Calculated properties

Within r²SCAN, KTlO2 (#166) is found to have an electrons per atom (filled shells, O 2p) of 5.0 and a band centre from the valence band top (filled shells, O 2p) of -1.41 eV. Nb2RhIr (#123) was studied in r²SCAN, where its shear modulus equals 93.9 GPa, its Young's modulus equals 251 GPa, its Poisson ratio equals 0.34, its density equals 12.7 g/cm³, its hydrostatic bulk modulus equals 255 GPa and its universal anisotropy index equals 1.2. Cs3SnGe2Cl9 (#164) was studied in r2SCAN+rVV10, where its electron mass (in the ab plane) equals 0.32 m_e and its electron mass (along c) equals 0.29 m_e. Within r2SCAN+rVV10, 8H-CdI2 (#156) is found to have an electron effective mass of 0.66 m_e. Ba2CaZn6 (#191) was studied in r²SCAN, where its absorption of a small sphere in water (400 to 700 nm) equals 40 μm²/μm³ and its absorption of a small sphere in water (700 to 1350 nm) equals 5.1 μm²/μm³. Within r²SCAN, Pd8In2Sb (#12) is found to have a states at the Fermi level per eV per atom of its element (Pd 4d) of 0.31, a states at the Fermi level per eV per atom of its element (In 5s) of 0.091, a states at the Fermi level per eV per atom of its element (In 5p) of 0.36, a states at the Fermi level per eV per atom of its element (Sb 5s) of 0.088 and a states at the Fermi level per eV per atom of its element (Sb 5p) of 0.48. MnPtSi (#187) was studied in r²SCAN, where its formation energy equals -0.6 eV/atom. Within HSE, Cs3Cd2InBr8 (P-3m1) is found to have a calculated band gap of 2.7 eV. Co2ZnGa5 (P42/m) was studied in r²SCAN, where its Curie temperature equals 132 K, its mean field temperature equals 167 K, its Curie Weiss temperature equals 167 K and its magnon bandwidth equals 266 meV. BaFe2(P2O7)F2 (Pmmn) was studied in r2SCAN+U, where its gap slope with pressure equals 1.8 meV/GPa, its calculated gap slope with log volume equals -0.15 eV, its calculated least direct gap slope with log volume equals -0.16 eV, its log moment slope with log volume equals 0.00 and its hydrostatic bulk modulus equals 82.1 GPa. Within r²SCAN, Er2Ru3Ge5 (Ibam) (remark: 4f levels left out) is found to have a calculated band gap of 0.0 eV. Within r2SCAN+U, NaNiF3 (Cmcm) is found to have an electron mass (along a) of 4.5 m_e and an electron mass (along b) of 9.2 m_e.